Calculated properties

a film of orthorhombic ScSi(001) on hexagonal AlN(10-10) was studied in r2SCAN+rVV10 (remark: this method failed a lab check: work of separation), where its interface separation energy equals 1.70 J/m^2.
Within r2SCAN+rVV10, a film of tetragonal SnO2(110) on cubic AlP(110) is found to have an interface separation energy of 1.75 J/m^2, a shortest nearest-neighbour distance across the interface of 1.69 Å and an interface dipole potential step ΔV of 1.01 eV.
Within r2SCAN+rVV10, a film of trigonal MgO2H2(0001) on 4H SiC(0001)B, lattice match 2 is found to have an interface separation energy of 1.18 J/m^2, a shortest nearest-neighbour distance across the interface of 1.76 Å and an interface dipole potential step ΔV of -4.47 eV.
Within r2SCAN+rVV10, a film of fcc Au(111) on cubic ZrO2(110), lattice match 2 (remark: this method failed a lab check: work of separation) is found to have an interface separation energy of 0.972 J/m^2.